First-principles data

## CoPtNi2Si4 (space group P21/m), Zn substituting for Si (next to 2 Co, 3 Ni, 1 Pt and 2 Si), 6.25% Zn
PBEsol results
near-Fermi-level density of states (DOS, window half-width ≈ 0.4 eV): 0.297 states/eV per atom

## SSe2Y2 (space group P-6m2), Bi_S, -1% biaxial strain in the (0001) plane (indexed on the ordered cell), 1 in 7
PBEsol results
remark: doubtful
net magnetic moment of the simulation cell (spin only): 0.332 μB
highest spin magnetic moment among all atomic sites: 0.100 μB

## zinc-blende indium monoantimonide (space group F-43m), neutral Sb_In, supercell of 32 atoms
PBE results
remark: doubtful: the moment doesn't fit the electron count, so bands are partly filled on this k-mesh
net magnetic moment of the simulation cell (spin only): 0.749 μB
highest spin magnetic moment among all atomic sites: 0.057 μB

## NiSbSe4 (space group P2/m)
PBEsol results
lattice parameter a: 5.132 Å
cell parameter along the b axis: 3.725 Å
c: 6.517 Å

## Hf3ZrN4 (space group Pm-3m)
PBE results
near-Fermi-level density of states (DOS, window half-width ≈ 0.4 eV): 0.298 states/eV per atom

## Al2C2Nb3Ti (space group P3m1), Zn_Al (next to 6 Al, 3 Nb and 3 Ti), 1-in-8 replacement
PBEsol results
substitution energy: 0.68 eV

## Al2CS (space group R-3m), (11-20) slab, 4.8 Å thick film
PBEsol results
near-Fermi-level density of states (DOS, window half-width ≈ 0.2 eV): 0.254 states/eV per atom

## GaInN4Y2 (space group R-3m), (11-20) slab, 6.7 Å thick film
HSEsol results
theoretical E_gap: 1.58 eV